Computed values

Al16P8I13Br11 in P1 | r2SCAN | density ρ 3.58 g/cm3 | decomposition energy ΔEd (compound minus competing phases) 41 meV/atom | atomization energy per atom 3.28 eV per atom